{"formula": "Co₃Ir gate on a-ZrO₂", "xc": "r²SCAN with HSE06 band edges", "remark": "a learned potential made the glass; doubtful", "hole barrier [eV]": 3.352}
{"formula": "cubic Fe(111)/MAX-phase Ti₂AlN(0001) interface", "xc": "r²SCAN+rVV10", "work of separation [J/m²]": 4.33, "shortest distance across [Å]": 2.25, "contact potential [eV]": -1.03}